PBEsol ΔSCF on r²SCAN+rVV10 geometries gives a surface Hf atom (bonded to 6 O, and to O of the adsorbate; 3.0 Å below the adsorbate-free surface's top heavy atom) beside intact adsorbed BuOH on amorphous HfO2 with a surface OH density of 6.7 nm⁻² (θ = 0.84 nm⁻²) (remark: its lab check passed, but had no case like this; one small patch, and a learned potential made the glass; less sure for a transition metal in a compound) a Hf 4f7/2 BE shift from the substrate signal of 0.39 eV.